Calculated properties

ZnGa5Al in P4/mmm was studied in r2SCAN, where its unscreened Drude plasma frequency ħω_p equals 9.35 eV, its lowest principal unscreened plasma frequency equals 8.16 eV, its lowest plasmon energy ħω_pl equals 13.82 eV, its plasmonic quality factor −ε1/ε2 at 633 nm equals 1.6, its opaque-surface solar absorptance α_sol equals 13 % and its daylight transmission at 10 nm thickness equals 7 %.
CuAl2-type AgIn2 was studied in r2SCAN, where its unscreened Drude plasma frequency ħω_p equals 8.15 eV, its lowest principal unscreened plasma frequency equals 7.97 eV, its lowest plasmon energy ħω_pl equals 10.47 eV, its plasmonic quality factor −ε1/ε2 at 633 nm equals 1.5, its opaque-surface solar absorptance α_sol equals 16 % and its daylight transmission at 10 nm thickness equals 18 %.
ordered Ba0.25Sr0.75Mg2 in R3m was studied in r2SCAN, where its unscreened Drude plasma frequency ħω_p equals 3.47 eV, its lowest principal unscreened plasma frequency equals 3.38 eV, its lowest plasmon energy ħω_pl equals 9.35 eV, its plasmonic quality factor −ε1/ε2 at 633 nm equals 1.8, its opaque-surface solar absorptance α_sol equals 26 % and its daylight transmission at 10 nm thickness equals 51 %.
Within r2SCAN, Sr3ScTi2O9 in P-3m1 is found to have an unscreened Drude plasma frequency ħω_p of 1.71 eV, a lowest principal unscreened plasma frequency of 1.61 eV, a lowest plasmon energy ħω_pl of 1.00 eV, a width of the transparent region above the plasmon frequency of 2.54 eV, an opaque-surface solar absorptance α_sol of 83 % and a daylight transmission at 10 nm thickness of 96 %.